Simulation summary

[r²SCAN+rVV10] hydrogenated amorphous silicon carbide (SiC:H) with 42% H (modelled as Si40C44H60), reaction Si-CH3 + H2S → Si-SH + CH4 of one molecule with one Si-CH3 bond, at one 1.87 Å bond picked for a low transition state, with the attacked Si bonded to 1 H and 3 C, and the leaving C to 3 H and 1 Si at angles of 107°, 112° and 114° to the bond (remark: this method missed its lab check on reaction energies; the glass is a bond-switching model): free energy change of the reaction at 25 °C with the by-product evolved as gas and every gaseous species at 1 bar = -0.70 eV, free energy change of the reaction at 400 °C with the by-product evolved as gas and every gaseous species at 1 bar = -0.64 eV, free energy change of the reaction at 900 °C with the by-product evolved as gas and every gaseous species at 1 bar = -0.55 eV
[r²SCAN+rVV10] a-SnO2, reaction Sn-O + HBr → Sn-Br + H-O of one molecule with one Sn-O bond, at one Sn–O–Sn linkage of 125°, 1.98 Å breaking bond selected for a low-energy final state, target Sn bonded to 6 O, leaving O to 2 Sn (remark: this method missed its lab check on reaction energies; a learned potential made the glass; other bonds change too; the search is unsure in glasses with a metal; the molecule falls apart with no barrier; includes a lasting rearrangement of the glass): reaction free energy ΔG (T = 25 °C, p = 1 bar for each gas) = 0.60 eV, reaction free energy ΔG (T = 400 °C, p = 1 bar for each gas) = 1.25 eV, reaction free energy ΔG (T = 900 °C, p = 1 bar for each gas) = 2.09 eV